First-principles data

Calculations on Nb3 O8 Ti1 (space group Cmmm) with GGA-PBE yield a DOS within ~0.4 eV of EF of 0.519 states/eV per atom. With GGA-PBE, we obtain for a tantalum-on-molybdenum substitution (TaMo) (site 3 of 3) in Mo5 W2 (space group C2/m) (1 of 20 replaced) a DOS within ~0.4 eV of EF of 0.565 states/eV per atom. With GGA-PBE, we obtain for a hafnium-on-tantalum substitution (HfTa) (site 3 of 3) in C6 Nb1 Ta5 (space group P2/m) (1 of 10 replaced) a DOS within ~0.4 eV of EF of 0.315 states/eV per atom. With LDA, we obtain for Hf₂InC MAX phase (space group P6₃/mmc) a DOS within ~0.4 eV of EF of 0.274 states/eV per atom. With GGA-PBE, we obtain for Ta substituting for Ti (site 3 of 3) in Ti3NiSi4 (space group Pmc21) (16.7% Ta) a DOS within ~0.4 eV of EF of 0.547 states/eV per atom. With rSCAN, we obtain for WC-type NbN (space group P-6m2) a DOS within ~0.4 eV of EF of 0.103 states/eV per atom. Calculations on Al1 C2 Mo3 N2 (space group P3̄m1) with LAK yield a DOS within ~0.4 eV of EF of 0.199 states/eV per atom. Calculations on Ga substituting for Si in ZrCuSiAs (space group P4/nmm) (25% Ga) with WC yield a DOS within ~0.4 eV of EF of 0.215 states/eV per atom. With AM05, we obtain for a zirconium-on-hafnium substitution (ZrHf) in C1 Hf1 N1 Nb1 (space group R3m) (doped with 14.3% zirconium) a DOS within ~0.4 eV of EF of 0.321 states/eV per atom. Calculations on Nb substituting for Ta in ScTaC2 (space group R-3m) (1 in 7) with GGA-PBE yield a DOS within ~0.4 eV of EF of 0.160 states/eV per atom. Calculations on Z-phase NbCrN with GGA-PBEsol yield a DOS within ~0.4 eV of EF of 0.393 states/eV per atom. Calculations on a bismuth-on-niobium substitution (BiNb) (site 1 of 3) in N6 Nb5 Ta1 (space group R32) (doped with 20% bismuth) with GGA-PBEsol yield a DOS within ~0.4 eV of EF of 0.321 states/eV per atom.